DFT results

1. monoclinic BaIrO3 in C2/m, Sn substituting for Ir (site 2 of 4), 1 in 6: r2SCAN lattice constant a 10.08 Å, lattice constant b 5.789 Å, unit-cell edge length c 15.18 Å, average nearest-neighbor distance at the 6-coordinate dopant site 2.078 Å, relative change in mean atomic volume 1.703 %
2. monoclinic MgLa2ZrO6 in #14, Sc-for-Zr substitution, on 1 of 4 sublattice sites: TASK net μ_spin per cell 1.001 μB, largest atomic spin magnetic moment 0.087 μB
3. orthorhombic WRhPt3Ni in #63, (110) surface plane, thickness t = 8.1 Å: r2SCAN E_vac − E_F 4.94 eV
4. monoclinic La2AuP2O in #12, (110) surface plane, thickness t = 4.0 Å: PBEsol E_vac − E_CBM 2.78 eV
5. rhombohedral Mg2ZnWO6 in #146, Ag-for-Mg substitution (site 2 of 2), on 1 of 8 sublattice sites: B1WC calculated largest energy gap near the Fermi level 2.509 eV, calculated gap between the highest occupied and lowest unoccupied levels 0.000 eV, net μ_spin per cell 1 μB, largest atomic spin magnetic moment 0.439 μB
6. monoclinic HfTa2WC4 in #8: HSE06 volume 11.1 A^3/atom
7. CuInGeO4 in Cc, Ga substituting for Ge, 1 in 4: vdW-DF2 (remark: doubtful: it includes the strain energy of another functional's geometry) substitution energy -0.74 eV
8. LaCoPdSb2 in P4/nmm, (110) surface, 6.8 Å film: r2SCAN E_vac − E_F 4.02 eV
9. ilmenite-type ZnTiO3 in R-3, Ir substituting for Ti, 1 in 8: r2SCAN+D3(BJ)-ATM net μ_spin per cell 1 μB, largest atomic spin magnetic moment 0.538 μB
10. cubic FeSeS in #198, (001) surface plane, thickness t = 8.3 Å: r2SCAN+rVV10 surface energy σ 1.30 J m-2
11. tetragonal Cd4ZnTe5 in #82, (100) surface plane, thickness t = 20.2 Å: N12-SX E_vac − E_CBM 3.87 eV
12. tetragonal Hf2CuIn in #139: PET-OMat-S (machine-learned potential) (remark: without LO-TO splitting) highest Γ-point phonon frequency 173 cm^-1